Simulation summary

Within PBEsol+U, S1 Se1 Zn2 in P$\bar{4}$m2 is found to have an energy per atom referenced to the R3m structure of -2.64 meV atom⁻¹.